First-principles data

## kesterite-type Cu₂ZnSiTe₄
DFT (r2SCAN) results
total magnetic moment per atom: 0.00 μB per atom

## K₂Pt₂Zn₃C₆ [P3̄m1, No. 164]
r2SCAN+rVV10 results
total magnetic moment per atom: 0.00 μB per atom